First-principles data

P-site Ge (Ge_{P}) (site 2 of 2) in CsSiP₂O₇F in P2₁, No. 4 (1 in 8) was studied in LDA, where its net spin moment of the cell equals 0.985 μB and its largest spin moment on one atom equals 0.594 μB.

Within r²SCAN+D3(BJ)-ATM, O-site P (P_{O}) (site 7 of 9) in La₂W₂O₉ in P-1, No. 2 (1 in 18) is found to have a net spin moment of the cell of 1 μB and a largest spin moment on one atom of 0.444 μB.

A neutral missing Ba atom (v_{Ba}) (site 2 of 2) in Ba₃Ti₂PbO₉ in Amm2, No. 38 (30-atom cell) was studied in WC, where its net spin moment of the cell equals 2 μB and its largest spin moment on one atom equals 0.369 μB.

Tl substituting for Hg in Mg2HgZnS4 in P3m1 (1 in 4) was studied in HLE17 (remark: doubtful: the moment doesn't fit the electron count, so bands are partly filled on this k-mesh), where its net spin moment of the cell equals 0.893 μB and its largest spin moment on one atom equals 0.202 μB.

O-site N (N_{O}) in Cs₂IrOCl₅ in Cmcm, No. 63 (1 in 4) was studied in r²SCAN+rVV10, where its net spin moment of the cell equals 7 μB and its largest spin moment on one atom equals 0.839 μB.

Within r2SCAN, Ni substituting for Cu in Cu3VSe4 in P-43m (1 in 12) is found to have a net spin moment of the cell of 1 μB and a largest spin moment on one atom of 0.667 μB.

Within PBEsol, Li-site Ge (Ge_{Li}) (site 1 of 3) in Li₇TaO₆ in R3, No. 146 (1 in 14) is found to have a net spin moment of the cell of 1.001 μB.

Within r²SCAN+D3(BJ), N substituting for O in BaH4O2Br2 in C2/c (1 in 16) is found to have a net spin moment of the cell of 1 μB.

Within TM, Ti substituting for V (5-fold site) in Ba2V2O7 in P-1 (1 in 8) is found to have a net spin moment of the cell of 1 μB and a largest spin moment on one atom of 0.594 μB.

Within AM05, Cr substituting for Cu in CuCNS in P63mc (1 in 8) is found to have a net spin moment of the cell of 5 μB and a largest spin moment on one atom of 4.178 μB.

Pd-site Mn (Mn_{Pd}) (10-fold site) in a sheet of Pd₅SnSe₂ (1 in 20) was studied in r²SCAN+rVV10 (remark: doubtful: the moment doesn't fit the electron count, so bands are partly filled on this k-mesh), where its net spin moment of the cell equals 3.702 μB and its largest spin moment on one atom equals 3.957 μB.

A neutral missing vanadium atom (Va_{V}) in VAl₄O₇ in Cmcm, No. 63 (48-atom cell) was studied in r²SCAN+D3(BJ), where its net spin moment of the cell equals 7 μB and its largest spin moment on one atom equals 2.041 μB.

Se-site Bi (Bi_{Se}) in MgHgZn₂Se₄ in I-42m, No. 121 (1 in 16) was studied in r2SCAN (remark: doubtful), where its net spin moment of the cell equals 0.333 μB and its largest spin moment on one atom equals 0.086 μB.

Within r²SCAN+D3(BJ), Ga-site Zn (Zn_{Ga}) (site 3 of 4) in CdGa₅Al₅O₁₆ in Cm, No. 8 (1 in 5) is found to have a net spin moment of the cell of 1 μB and a largest spin moment on one atom of 0.214 μB.

Zn-site Re (Re_{Zn}) (site 2 of 4) in 8H-zinc(II) sulfide (1 in 24) was studied in r2SCAN, where its net spin moment of the cell equals 1 μB and its largest spin moment on one atom equals 0.474 μB.

S-site Br (Br_{S}) (site 2 of 5) in Zr₃Ti₂S₁₀ in P-1, No. 2 (1 in 20) was studied in r²SCAN+D3(BJ) (remark: doubtful: the moment doesn't fit the electron count, so bands are partly filled on this k-mesh), where its net spin moment of the cell equals 0.651 μB and its largest spin moment on one atom equals 0.166 μB.